First-principles data

[r2SCAN] tetragonal LaPd2Al2 (space group P4/nmm, No. 129), r2SCAN structure: (ρ₀λ)_a, constant mean free path = 9.69 ×10⁻¹⁶ Ω m², ρ₀λ product along c (constant mean free path approximation) = 34.6 ×10⁻¹⁶ Ω m², ratio λ/⟨σ⟩ of mean free path to direction-averaged conductivity (constant λ) = 12.7 ×10⁻¹⁶ Ω m²
[LAK] hexagonal TiOsP (space group P-62m, No. 189), r2SCAN structure: (ρ₀λ)_a, constant mean free path = 26.9 ×10⁻¹⁶ Ω m², ρ₀λ product along c (constant mean free path approximation) = 8.54 ×10⁻¹⁶ Ω m², ratio λ/⟨σ⟩ of mean free path to direction-averaged conductivity (constant λ) = 15.7 ×10⁻¹⁶ Ω m²
[HSE06] LuIrSi (space group Pnma), r2SCAN structure, axes b < a < c: (ρ₀λ)_a, constant mean free path = 79.3 ×10⁻¹⁶ Ω m², ρλ along the b axis at constant λ = 37.9 ×10⁻¹⁶ Ω m², ρ₀λ product along c (constant mean free path approximation) = 40.1 ×10⁻¹⁶ Ω m², ratio λ/⟨σ⟩ of mean free path to direction-averaged conductivity (constant λ) = 46.9 ×10⁻¹⁶ Ω m²
[r²SCAN+SOC] hexagonal MgGa2 (space group P63/mmc, No. 194), r2SCAN structure: (ρ₀λ)_a, constant mean free path = 15.6 ×10⁻¹⁶ Ω m², ρ₀λ product along c (constant mean free path approximation) = 22.5 ×10⁻¹⁶ Ω m², ratio λ/⟨σ⟩ of mean free path to direction-averaged conductivity (constant λ) = 17.4 ×10⁻¹⁶ Ω m²
[LAK] ScPdSn (space group P-62c), r2SCAN structure: (ρ₀λ)_a, constant mean free path = 76.5 ×10⁻¹⁶ Ω m², ρ₀λ product along c (constant mean free path approximation) = 22.3 ×10⁻¹⁶ Ω m², ratio λ/⟨σ⟩ of mean free path to direction-averaged conductivity (constant λ) = 42.3 ×10⁻¹⁶ Ω m²
[r2SCAN] tetragonal LaNiAsO (space group P4/nmm, No. 129), r2SCAN structure: (ρ₀λ)_a, constant mean free path = 11.6 ×10⁻¹⁶ Ω m², ρ₀λ product along c (constant mean free path approximation) = 1940 ×10⁻¹⁶ Ω m², ratio λ/⟨σ⟩ of mean free path to direction-averaged conductivity (constant λ) = 17.3 ×10⁻¹⁶ Ω m²
[PBEsol] bcc Ca (remark: not checked against measurements; the lattice has imaginary phonons at 295 K in one or more functionals): ρ₀ × λ, isotropic constant electron mean free path = 15.4 ×10⁻¹⁶ Ω m²
[PBEsol] tetragonal NaAlSi (space group P4/nmm, No. 129), r2SCAN structure: (ρ₀λ)_a, constant mean free path = 39.2 ×10⁻¹⁶ Ω m², ρ₀λ product along c (constant mean free path approximation) = 753 ×10⁻¹⁶ Ω m², ratio λ/⟨σ⟩ of mean free path to direction-averaged conductivity (constant λ) = 57.3 ×10⁻¹⁶ Ω m²
[PBEsol] tetragonal Nb5GaSn2 (space group I4/mcm, No. 140), r2SCAN structure: (ρ₀λ)_a, constant mean free path = 27.3 ×10⁻¹⁶ Ω m², ρ₀λ product along c (constant mean free path approximation) = 15.4 ×10⁻¹⁶ Ω m², ratio λ/⟨σ⟩ of mean free path to direction-averaged conductivity (constant λ) = 21.7 ×10⁻¹⁶ Ω m²
[RPBE] Heusler Pd2HfAl (space group Fm-3m, No. 225) (remark: not checked against measurements; the lattice has imaginary phonons at 295 K in one or more functionals): ρ₀ × λ, isotropic constant electron mean free path = 11.3 ×10⁻¹⁶ Ω m²
[HSE06] cubic HfB12 (space group Fm-3m, No. 225), r2SCAN structure: ρ₀ × λ, isotropic constant electron mean free path = 13.0 ×10⁻¹⁶ Ω m²
[HSE06] tetragonal HfVSi (space group P4/nmm, No. 129), r2SCAN structure: (ρ₀λ)_a, constant mean free path = 13.5 ×10⁻¹⁶ Ω m², ρ₀λ product along c (constant mean free path approximation) = 30.7 ×10⁻¹⁶ Ω m², ratio λ/⟨σ⟩ of mean free path to direction-averaged conductivity (constant λ) = 16.6 ×10⁻¹⁶ Ω m²
[r²SCAN+SOC] Pd2Si (space group P-62m), r2SCAN structure: (ρ₀λ)_a, constant mean free path = 22.2 ×10⁻¹⁶ Ω m², ρ₀λ product along c (constant mean free path approximation) = 14.4 ×10⁻¹⁶ Ω m², ratio λ/⟨σ⟩ of mean free path to direction-averaged conductivity (constant λ) = 18.8 ×10⁻¹⁶ Ω m²
[r²SCAN+SOC] rock-salt TaC (space group Fm-3m) (remark: not checked against measurements; the phonons aren't converged): ρ₀ × λ, isotropic constant electron mean free path = 7.02 ×10⁻¹⁶ Ω m²
[r2SCAN] tetragonal RhGa3 (space group P42/mnm, No. 136), r2SCAN structure: (ρ₀λ)_a, constant mean free path = 79.2 ×10⁻¹⁶ Ω m², ρ₀λ product along c (constant mean free path approximation) = 40.2 ×10⁻¹⁶ Ω m², ratio λ/⟨σ⟩ of mean free path to direction-averaged conductivity (constant λ) = 59.8 ×10⁻¹⁶ Ω m²
[PBEsol] φ-AgIn2 (space group I4/mcm) (remark: not checked against measurements): (ρ₀λ)_a, constant mean free path = 9.26 ×10⁻¹⁶ Ω m², ρ₀λ product along c (constant mean free path approximation) = 9.53 ×10⁻¹⁶ Ω m², (ρ₀λ)_avg, average over transport directions, constant mean free path = 9.35 ×10⁻¹⁶ Ω m²
[PBEsol] orthorhombic Ca7Tl3N2 (space group Cmmm, No. 65), r2SCAN structure, axes c < a < b: (ρ₀λ)_a, constant mean free path = 25.9 ×10⁻¹⁶ Ω m², ρλ along the b axis at constant λ = 54.9 ×10⁻¹⁶ Ω m², ρ₀λ product along c (constant mean free path approximation) = 13.8 ×10⁻¹⁶ Ω m², ratio λ/⟨σ⟩ of mean free path to direction-averaged conductivity (constant λ) = 23.2 ×10⁻¹⁶ Ω m²
[r²SCAN+SOC] rhombohedral SrAg4Sb2 (space group R-3m, No. 166), r2SCAN structure: (ρ₀λ)_a, constant mean free path = 64.0 ×10⁻¹⁶ Ω m², ρ₀λ product along c (constant mean free path approximation) = 76.0 ×10⁻¹⁶ Ω m², ratio λ/⟨σ⟩ of mean free path to direction-averaged conductivity (constant λ) = 67.6 ×10⁻¹⁶ Ω m²
[LAK] CsCl-type RhZn, r2SCAN structure: ρ₀ × λ, isotropic constant electron mean free path = 7.35 ×10⁻¹⁶ Ω m²
[r²SCAN+SOC] tetragonal HfSb2 (space group P4/nmm, No. 129), r2SCAN structure: (ρ₀λ)_a, constant mean free path = 15.5 ×10⁻¹⁶ Ω m², ρ₀λ product along c (constant mean free path approximation) = 71.2 ×10⁻¹⁶ Ω m², ratio λ/⟨σ⟩ of mean free path to direction-averaged conductivity (constant λ) = 21.0 ×10⁻¹⁶ Ω m²
[r²SCAN+SOC] Ba2Pd (space group Pnma), r2SCAN structure, axes b < a < c: (ρ₀λ)_a, constant mean free path = 26.1 ×10⁻¹⁶ Ω m², ρλ along the b axis at constant λ = 29.5 ×10⁻¹⁶ Ω m², ρ₀λ product along c (constant mean free path approximation) = 65.1 ×10⁻¹⁶ Ω m², ratio λ/⟨σ⟩ of mean free path to direction-averaged conductivity (constant λ) = 34.2 ×10⁻¹⁶ Ω m²
[HSE06] tetragonal RbCu4Se3 (space group P4/mmm, No. 123), r2SCAN structure: (ρ₀λ)_a, constant mean free path = 24.7 ×10⁻¹⁶ Ω m², ρ₀λ product along c (constant mean free path approximation) = 133 ×10⁻¹⁶ Ω m², ratio λ/⟨σ⟩ of mean free path to direction-averaged conductivity (constant λ) = 33.9 ×10⁻¹⁶ Ω m²
[LAK] hexagonal Zr5CdPb3 (space group P63/mcm, No. 193), r2SCAN structure: (ρ₀λ)_a, constant mean free path = 46.8 ×10⁻¹⁶ Ω m², ρ₀λ product along c (constant mean free path approximation) = 11.7 ×10⁻¹⁶ Ω m², ratio λ/⟨σ⟩ of mean free path to direction-averaged conductivity (constant λ) = 23.4 ×10⁻¹⁶ Ω m²
[r²SCAN+SOC] orthorhombic Nb7B6C3 (space group Cmmm, No. 65), r2SCAN structure, axes a < c < b: (ρ₀λ)_a, constant mean free path = 19.6 ×10⁻¹⁶ Ω m², ρλ along the b axis at constant λ = 50.9 ×10⁻¹⁶ Ω m², ρ₀λ product along c (constant mean free path approximation) = 20.6 ×10⁻¹⁶ Ω m², ratio λ/⟨σ⟩ of mean free path to direction-averaged conductivity (constant λ) = 25.2 ×10⁻¹⁶ Ω m²